{"compound": "Ga3BP4", "space_group": "P-43m, no. 215", "method": "PBE", "volume [Å³/atom]": 18.3}
{"compound": "BaSrTiSnO6", "space_group": "Pmm2, no. 25", "method": "LDA", "elastic Debye temperature θD [K]": 555.8}
{"compound": "InBTeF4", "space_group": "F-43m", "method": "PW91", "density of electronic states g(E) within roughly 0.4 eV on either side of the Fermi level [states/eV per atom]": 0.171}
{"compound": "Ti2SiGe", "space_group": "C2/m", "system": "(100) surface, 6.5 Å film", "method": "PBEsol", "surface energy σ [J m⁻²]": 1.21}